Calculations on RbLuMnTe3 in Cmcm with r2SCAN+rVV10 shifted to the HSE06 gap yield a static index of refraction (electronic only) of 2.54, an electronic dielectric constant of 6.43, a real refractive index (589 nm) of 2.85, a long-wavelength birefringence of 0.228, an optical anisotropy Δn (589 nm) of 0.419 and a direct absorption edge (α = 1 μm⁻¹) of 2.48 eV.

Calculations on BaZrSiO5 in C2/c with DFT (r2SCAN) yield an O 2p orbital occupancy per atom of 5.1 and a normalized first moment of the occupied O 2p projected density of states about the VBM of -1.97 eV.

Calculations on RaBi2O6 in P-31m with DFT (r2SCAN) yield a theoretical smallest direct gap of 1.84 eV and a bandgap calculated with spin–orbit coupling (SOC) of 1.78 eV.

With r2SCAN+rVV10 shifted to the HSE06 gap, we obtain for CsBa2YBr8 in P2/m a direct absorption edge (α = 1 μm⁻¹) of 5.27 eV, a theoretical E_onset − Eg of 0.44 eV, a direct absorption edge (α = 10 μm⁻¹) of 5.52 eV, a coefficient of direct absorption for 589 nm light of 0.00 per μm and an ideal solar cell efficiency for a 0.5 μm thick absorber with direct absorption only of 0.0 %.

With DFT (r2SCAN), we obtain for CsB3S5 in P212121 a formation enthalpy of -0.76 eV atom⁻¹.

With DFT (r2SCAN), we obtain for V6CrFe in C2/m a maximum local spin magnetic moment μ_spin within a sphere of 2.01 μ_B.

Calculations on LaYNi2Si2 in P-3m1 with DFT (r2SCAN) yield an absorptive part of the interband relative permittivity at 3 eV of 7.8 and an absorptive part of the interband relative permittivity at 5 eV of 7.1.

Calculations on C7H6O3S in P21/c with hybrid DFT (HSE06) yield a theoretical smallest direct gap of 3.40 eV and a bandgap calculated with spin–orbit coupling (SOC) of 3.40 eV.

Calculations on C18H33N3O5 in P1 with hybrid DFT (HSE06) yield a theoretical smallest direct gap of 6.29 eV and a bandgap calculated with spin–orbit coupling (SOC) of 6.25 eV.

With DFT (r2SCAN), we obtain for Ba2Sr2Ag3 in C2/m an electric field gradient (EFG) Vzz at barium nuclei of 5.61 ×10²¹ V/m², a Ba-site field-gradient asymmetry parameter of 0.61, a magnitude of the Ba quadrupole coupling constant of 32.0 MHz, a maximum barium nuclear quadrupole resonance (NQR) frequency of 17.0 MHz, an electric field gradient (EFG) Vzz at strontium nuclei of -5.67 ×10²¹ V/m² and a Sr-site field-gradient asymmetry parameter of 0.92.

With DFT (r2SCAN), we obtain for Ti2NiRu in P4/mmm a reflectance trough wavelength of 660 nm and a dip reflectance of 46 %.

Calculations on C8H5CoKO5 in C2/c with r2SCAN+rVV10 yield a mean net atomic charge of K from Bader analysis of 0.89 e, a mean net atomic charge of Co from Bader analysis of 1.42 e, a mean net atomic charge of H from Bader analysis of 0.15 e, a mean net atomic charge of C from Bader analysis of 0.41 e and a mean net atomic charge of O from Bader analysis of -1.27 e.

Calculations on PdAuBi2 in P-3m1 with DFT (r2SCAN) yield a Fermi-level density of states of 0.39 per eV per atom.

Calculations on LiLa4AuO8 in Cmmm with r2SCAN + SOC yield a spin splitting ΔEVB of 0.00 meV, a valence-band spin-splitting coefficient α of 0.00 eV Å, a magnitude of the conduction-band spin splitting of 0.00 meV and a spin-splitting coefficient αCB of 0.00 eV Å.

Calculations on C8H6Br4 in P-1 with r2SCAN + SOC yield a spin splitting ΔEVB of 0.00 meV, a valence-band spin-splitting coefficient α of 0.00 eV Å, a magnitude of the conduction-band spin splitting of 0.00 meV and a spin-splitting coefficient αCB of 0.00 eV Å.

With DFT (r2SCAN), we obtain for Ag3O in P-31m an interband ε2 averaged over 800–2500 nm of 8.6.